1. aqueous cleavage of the Si-O bond of Si(OH)-O at a corner of the cube Si8O12, whose other corners bear H (a cluster model of SiO2) by acid hydrolysis with H3O⁺, associative pathway, 3 additional explicit waters, etchant concentration 1 mol/L: LC-ωPBE-D3(BJ)/SMD//B3LYP-D4 (remark: this method missed its lab check; probably too high, as the hydronium must stay beside the bond) effective activation Gibbs energy at 25 °C (maximum rise above the lowest preceding minimum, reactants included) 98.2 kJ mol⁻¹, lg(k/s⁻¹) per bond from Eyring theory at 25 °C and c(etchant) = 1 mol/L -4.4